According to RPBE, diffusion of iridium in bulk rhodium (remark: the same calculation in r2SCAN missed its lab check) has a migration barrier of the pair of substitutional Ir and a vacancy on Rh sites of 2.12 eV.